Computed values

1. tetragonal Pd3NiSe4 (P42/m, tetragonal), Cr at the Pd position (site 1 of 2), 1-in-12 replacement: HSE03 total magnetic moment per cell 4 Bohr magnetons, largest on-site spin moment 3.672 Bohr magnetons
2. tetragonal Sc2TiGa9 (P4/mmm, tetragonal): PBEsol density of electronic states g(E) within roughly 0.4 eV on either side of the Fermi level 0.401 states/eV per atom
3. orthorhombic ZnGa2SnN4 (Pmm2, orthorhombic): MACE-MPA-0 (machine-learned potential) bulk modulus B0 143 GPa
4. monoclinic TiTa2Si5Ge (C2, monoclinic): r²SCAN average bond length from Ge to its 10 closest atoms 2.705 Å, average bond length from Si to its 10 closest atoms 2.693 Å
5. cubic PdAl (P213, cubic), Na at the Pd position, 1-in-16 replacement: HSE06 (remark: doubtful) substitution energy 3.29 eV
6. hexagonal TaNbN2 (P-6m2, hexagonal), (11-20) surface, 7.3 Å slab: vdW-DF-cx workfunction 4.01 eV
7. A15 Ti3Ir, Zr at the Ir position, 1-in-8 replacement: r²SCAN cell length a 5.035 Å, average bond length at the dopant site (12 nearest neighbors) 2.938 Å, relative variation of the volume per atom 2.356 %
8. monoclinic CuAu3Ag2Zn8 (Pm, monoclinic): PET-OMat-S (machine-learned potential) elastic-constant Debye temperature TD 185.7 K